Computed values

1. Ti<sub>4</sub>Si<sub>3</sub>Ge (#10): DFT-HSE06 electronic DOS in a window of about ±0.4 eV centered on the Fermi energy 0.402 states/eV per atom, G<sub>Hill</sub> 60.75 GPa, modulus of elasticity (Hill average) 159.3 GPa, Poisson's ratio (Voigt–Reuss–Hill average) 0.311
2. CoCrP2 (Pmc21): r²SCAN+rVV10 volume 11.8 A^3/atom
3. Mg2InN (R-3m), neutral Mg vacancy, 28-atom cell: HISS (remark: doubtful) electronic DOS in a window of about ±0.4 eV centered on the Fermi energy 0.194 states/eV per atom
4. BaIrGa<sub>2</sub> (#194), Zn replacing Ga, on 1 of 16 sublattice sites: vdW-DF3-opt2 electronic DOS in a window of about ±0.4 eV centered on the Fermi energy 0.723 states/eV per atom
5. (001) Ca<sub>2</sub>CdO<sub>3</sub> surface (#71), 5.0 Å slab: DFT-PBEsol electron affinity 2.18 eV
6. FrOsF6 (R-3), (11-20) surface, 12.1 Å film: r²SCAN+D3(BJ)-ATM E<sub>vac</sub> − E<sub>VBM</sub> 7.25 eV
7. (110) KLiO surface (#64), 12.8 Å slab: DFT-PBEsol electron affinity 1.05 eV
8. InGaAl4Sb6 (Pm), Pb substituting for In, 1 in 4: DFT-PBEsol (remark: doubtful) substitution energy E<sub>sub</sub> 1.01 eV
9. Nb<sub>4</sub>NiPt (#10): DFT-HSE06 calculated band-gap energy 0.00 eV
10. TaVN (#156), neutral vacant N site, 27-atom simulation cell, with respect to the elemental phases: optB88-vdW (remark: doubtful: it includes the strain energy of another functional's geometry) formation energy E<sub>f</sub> 3.43 eV
11. MoNi<sub>14</sub>Ge (#123), neutral vacant Ni site (site 4 of 5), 32 atoms/cell: DFT-PBEsol mean radial displacement of the defect's first coordination shell (positive outward) -0.040 angstrom, maximum displacement of a host atom from its unrelaxed position 0.080 angstrom
12. YScAl<sub>2</sub>N<sub>4</sub> (#160), Pb replacing Y, on 1 of 4 sublattice sites: optPBE-vdW (remark: doubtful: it includes the strain energy of another functional's geometry) substitution energy E<sub>sub</sub> 6.07 eV
13. (11-20) KLuO<sub>2</sub> surface (#194), 6.7 Å slab: DFT-PBEsol calculated band-gap energy 1.99 eV
14. Y<sub>4</sub>RuPt<sub>3</sub> (#123): DFT-PBEsol bulk modulus B<sub>0</sub> 125 GPa
15. Ba2CaMg3 (P4/mmm): DFT-HSE06 electronic DOS in a window of about ±0.4 eV centered on the Fermi energy 0.797 states/eV per atom
16. Sn<sub>4</sub>Ge<sub>3</sub> (#1), neutral Li interstitial, 28 atoms/cell: r²SCAN+D3(BJ) electronic DOS in a window of about ±0.4 eV centered on the Fermi energy 0.129 states/eV per atom
17. ZrSn<sub>3</sub>S<sub>5</sub>Te<sub>3</sub> (#156), As replacing S (site 1 of 5), on 1 of 15 sublattice sites: r²SCAN+D3(BJ) a-axis lattice constant 3.800 angstrom, unit-cell parameter c 25.33 angstrom, doped-site bond distance d<sub>avg</sub>, averaged over the 3 nearest neighbours 2.672 angstrom, lattice volume change on a per-atom basis 0.363 %
18. (110) ZrV<sub>4</sub>Ru<sub>5</sub> surface (#123), 4.2 Å slab: r²SCAN+D3(BJ) (remark: doubtful) electronic DOS in a window of about ±0.2 eV centered on the Fermi energy 0.998 states/eV per atom
19. (101) TiRu<sub>5</sub>Si<sub>4</sub> surface (#123), 8.6 Å slab: DFT-PBEsol calculated band-gap energy 0.00 eV
20. CaCuP<sub>2</sub>, thin film exposing the (100) face, ≈10-Å-thick layer with the outermost Ca substituted by La, indices in the ordered crystal's lattice basis: TASK magnetic moment 0.03 μB per atom
21. YbPdPb (#189), Au replacing Pd (next to 3 Pb and 6 Yb), 11.1% Au doping: DFT-PBEsol (remark: doubtful: the average over energy may be far from the value at the Fermi level itself, and can even change the other way) electronic DOS in a window of about ±0.4 eV centered on the Fermi energy 4.302 states/eV per atom
22. SnPt<sub>3</sub>S<sub>8</sub>, nanosheet: HSE03+SOC E<sub>vac</sub> − E<sub>VBM</sub> 6.67 eV
23. Ta<sub>2</sub>V<sub>2</sub>GeSi (#99), Sb replacing Ge, on 1 of 4 sublattice sites: DFT-r2SCAN electronic DOS in a window of about ±0.4 eV centered on the Fermi energy 0.574 states/eV per atom
24. InAl<sub>3</sub>P<sub>2</sub>As<sub>2</sub> (#156), S replacing P (next to 1 Al and 3 In), on 1 of 18 sublattice sites: DD-r²SCANH calculated widest band gap in the vicinity of the Fermi level 2.026 eV, max. atomic spin moment m<sub>s</sub> 0.056 μB